α-cristobalite SiO2(101) with 4.9 single silanols per nm², band of the bend of OH bonded to Sn (the lower in wavenumber of 2 such; 2 modes per cell) at the reacting site before the step Sn-O-H* + HfCl4 → Sn-O-HfCl3* + HCl (earlier: SnCl4 binds at O-H and loses Cl as HCl, then H2O replaces the grafted group's Cl with OH, releasing HCl (three times)), 1.6 nm² cell; rev-vdW-DF2 (remark: not checked against measurements); IR intensity per cell with the field normal to the surface: 28 km/mol